First-principles data

crystal & symmetry & theory & magnetic moment [μB/atom] \\
\hline
BaFeGe3 & I4mm & r²SCAN & 0.00 \\
AmF8Ra2 & C2/m & r²SCAN & 0.45 \\